tetragonal Rh-Ga compound RhGa3 (P42/mnm, No. 136) (r2SCAN structure) was studied in HSE06 + Boltzmann transport with a constant mean free path (remark: not checked against measurements), where its Δρ⊥/ρ0 (orbital, averaged over three axes, Bλ = 100 T·nm) equals 2.4 %, its Δρ⊥/ρ0 (orbital, averaged over three axes, Bλ = 1000 T·nm) equals 94 %, its orbital LMR at B × MFP = 100 T nm (mean of three axes) equals 0.97 % and its orbital LMR at B × MFP = 1000 T nm (mean of three axes) equals 22 %. A Ga atom (bonded to 5 O; to 4 O without the defect; 2.34 Å from the defect) at interstitial H (charge +1; as a hydroxyl; nearest metals Ga at 2.3 Å, Ga at 2.7 Å, In at 2.8 Å, Zn at 2.9 Å and In at 3.0 Å) in InGaZnO4 quenched into the amorphous state at 3 K ps⁻¹ was studied in LAK on r2SCAN geometries (remark: such values missed their lab check; a learned potential made the glass; includes a lasting rearrangement of the glass), where its C_Q (e²qQ/h) of ⁷¹Ga equals -16.8 MHz. the gas-phase dissociation CBr2I → CBrI + Br was studied in PBE0-D3(BJ)//ωB97X-D3(BJ) (remark: not checked against measurements), where its BDE(0 K) equals 2.60 eV. the aqueous cleavage of the Si-O bond of Si(CH3)(OH)2-OSiH3 (a cluster model of a low-k organosilicate) by water (helped by F⁻) (3 further explicit waters, etchant at 1 mol/L, associative path) was studied in ωB97M-V/C-PCM//B3LYP-D4 (remark: this method missed its lab check; a lower path may exist), where its ΔG‡ at 25 °C (maximum rise in G from the reactants or any prior minimum) equals 93.0 kJ mol⁻¹ and its log10 of the per-bond transition state theory rate in s⁻¹ at 25 °C in 1 M etchant equals -3.5.